First-principles data

1. (010)-oriented ordered BaSe0.5Te0.5 surface [Pmmn, orthorhombic], film thickness 16.9 Å: hybrid DFT (HSE06) surface energy 0.3 J/m2
2. (100)-oriented MgNiSn2 surface [Cmmm, orthorhombic], film thickness 4.6 Å: DFT (PBEsol) surface energy 0.9 J/m2
3. (110)-oriented ordered Mg0.8Zn0.2Ag surface [P4/mmm, tetragonal], film thickness 9.2 Å: DFT (PBEsol) surface energy 1.0 J/m2
4. (11-20)-oriented Pb3SnO6 surface [R-3, rhombohedral], film thickness 8.9 Å: DFT (r2SCAN) (remark: doubtful: the cells may differ in a second way, such as a distortion that only some of them made, so their differences needn't come from the stated change) surface energy 0.9 J/m2
5. (11-20)-oriented Zr3NbC2N2 surface [P-6m2, hexagonal], film thickness 6.3 Å: DFT (PBEsol) surface energy 3.1 J/m2
6. (10-10)-oriented Pt5Ni surface [P-62m, hexagonal], film thickness 12.2 Å: hybrid DFT (HSE06) (remark: doubtful: it includes the strain energy of another functional's geometry) surface energy 1.7 J/m2
7. (100)-oriented trirutile NiSb2O6 surface, film thickness 7.0 Å: DFT (r2SCAN) surface energy 1.5 J/m2
8. BaMg2Ag2Ga2 [R-3m], (10-11) surface, 11.6 Å film: DFT (r2SCAN) surface energy 1.0 J/m2
9. (101)-oriented AuGaSe2 surface [P42/m, tetragonal], film thickness 13.2 Å: DFT (PBEsol) surface energy 0.3 J/m2
10. (010)-oriented In2AlF6 surface [C2/m, monoclinic], film thickness 10.8 Å: DFT (LDA) (remark: doubtful: it includes the strain energy of another functional's geometry) surface energy 0.4 J/m2
11. (110)-oriented W2PtPd3 surface [Pmm2, orthorhombic], film thickness 9.0 Å: DFT (PBEsol) surface energy 2.3 J/m2
12. (010)-oriented brannerite-type UTi2O6 surface, film thickness 5.6 Å: DFT (PBEsol) surface energy 1.0 J/m2
13. (10-11)-oriented CuAl4 surface [R-3m, rhombohedral], film thickness 9.7 Å: DFT (r2SCAN) surface energy 1.0 J/m2
14. (100)-oriented K4AgCl5 surface [I4, tetragonal], film thickness 4.8 Å: hybrid DFT (HSE06) surface energy 0.2 J/m2
15. Au2Ag7 [P-62m], (10-10) surface, 20.6 Å film: EAM (force field) surface energy 1.0 J/m2
16. (110)-oriented ordered W0.5Mo0.5Ge2 surface [P4/mmm, tetragonal], film thickness 9.3 Å: vdW-DF3-opt1 (remark: doubtful: it includes the strain energy of another functional's geometry) surface energy 2.0 J/m2
17. (0001)-oriented D019 WIr3 surface, film thickness 4.4 Å: DFT (PBEsol) surface energy 2.9 J/m2
18. (11-20)-oriented KTaO3 surface [R-3, rhombohedral], film thickness 5.4 Å: rev-vdW-DF2 (remark: doubtful: it includes the strain energy of another functional's geometry) surface energy 0.6 J/m2
19. (110)-oriented EuHg surface [Pm-3m, cubic], film thickness 10.7 Å: DFT (PBEsol) surface energy 0.7 J/m2
20. (101)-oriented Y5PtAu4 surface [P4/mmm, tetragonal], film thickness 3.5 Å: DFT (PBEsol) surface energy 1.4 J/m2
21. Pd3In [Pm-3m], (311) surface, 6.0 Å film: PET-OMat-S (machine-learned potential) surface energy 1.3 J/m2
22. BaNbRhAs2 [I-4m2], (100) surface, 12.2 Å film: r²SCAN+SOC (remark: doubtful: it includes the strain energy of another functional's geometry) surface energy 1.2 J/m2
23. (10-10)-oriented Hf2Co3Al surface [P63/mmc, hexagonal], film thickness 13.0 Å: DFT (r2SCAN) (remark: doubtful: the cells may be in different spin or electronic states, so their differences needn't come from the stated change) surface energy 2.7 J/m2
24. (010)-oriented Sr2Ga2Al surface [C2/m, monoclinic], film thickness 4.6 Å: hybrid DFT (HSE06) (remark: doubtful: it includes the strain energy of another functional's geometry) surface energy 0.7 J/m2